Cu$_7$Si in Fm-3m, No. 225 by r2SCAN -> average Cu Bader charge -0.01 e, average Si Bader charge 0.05 e
Y12Fe2In3 in I4/mmm by r2SCAN -> average Y Bader charge 1.03 e, average Fe Bader charge -2.19 e, average In Bader charge -2.47 e
Ba$_3$CoSb$_2$O$_9$ in P-3m1, No. 164 by r²SCAN+U -> average Ba Bader charge 1.59 e, average Co Bader charge 1.46 e, average Sb Bader charge 3.01 e, average O Bader charge -1.36 e
Hf2Pd2Au2InAl in P-4m2 by r2SCAN -> average Hf Bader charge 1.78 e, average Pd Bader charge -1.17 e, average Au Bader charge -1.51 e, average In Bader charge 0.36 e, average Al Bader charge 1.44 e